Compound & Symmetry & System & lab value & Theory & Remark & Result \\
\hline
Ag$_2$ZrGa & I4/mmm & - & - & r2SCAN & - & formation energy per atom -0.12 eV/atom \\
CoThCl$_6$ & P2$_1$/c & - & - & r2SCAN+U & - & computed E$_g$ (direct) 3.14 eV \\
molybdenum monoarsenide & P-6m2 & - & - & r2SCAN+rVV10 & - & formation energy per atom -0.29 eV/atom \\
AlSi & Cmmm & - & - & r2SCAN & - & mass density 2.58 g/cm^3; energy relative to the most stable decomposition products 100 meV/atom; cohesive energy E$_c$ 4.03 eV/atom; Fermi-level density of states 0.27 per eV per atom \\
CaV4CoInSi & I4/mmm & - & - & r2SCAN & - & formation energy per atom -0.23 eV/atom \\
Cr$_2$IrSe$_5$ & Pm & - & - & r2SCAN+rVV10 & - & formation energy per atom -0.62 eV/atom \\
ZrAg$_4$As$_3$ & P2$_1$/m & - & - & r2SCAN+rVV10 & - & mass density 8.53 g/cm^3; energy relative to the most stable decomposition products 98 meV/atom; cohesive energy E$_c$ 3.75 eV/atom; Fermi-level density of states 0.28 per eV per atom \\
marcasite-type nickel diselenide & Pnnm & - & NiSe2 (Pa-3): formation enthalpy = -26 kcal/mol (298 K) & r2SCAN+rVV10 & - & formation energy per atom -0.34 eV/atom \\
ScIn$_3$Se$_6$ & P3m1 & - & - & r2SCAN+rVV10 & - & mass density 5.24 g/cm^3; energy relative to the most stable decomposition products 27 meV/atom; cohesive energy E$_c$ 3.81 eV/atom \\
B18 K5 Rb1 Si6 & P3m1 & - & - & HSE06 & - & computed electronic band gap 3.15 eV \\
Fe$_6$NiRh$_4$Ga & P4/mmm & - & - & r2SCAN & - & bulk modulus K 204 GPa \\
LiMgGe3N5 & P21/c & no spin & - & r2SCAN & - & formation energy per atom -0.52 eV/atom \\
BaSnRuO5 & P-6m2 & - & - & r2SCAN & - & volume 13.2 Å3/atom \\
La2CuGaO6 & R32 & - & - & r2SCAN+U & - & formation energy per atom -2.65 eV/atom \\
Hf$_4$Fe$_7$Co & P-3m1 & - & - & r2SCAN & - & self-consistent r2SCAN anisotropy field 5.0 T; self-consistent magnetic hardness factor κ at the r2SCAN level 1.59; theoretical maximum BH product from self-consistent r2SCAN calculations 192 kJ/m³; r²SCAN-calculated μ_0M_s 0.98 T \\
SnNb$_2$O$_5$ & P2$_1$/c & - & - & r2SCAN+rVV10 & the magnetic order is undecided & net magnetic moment μ 0.02 Bohr magnetons per atom \\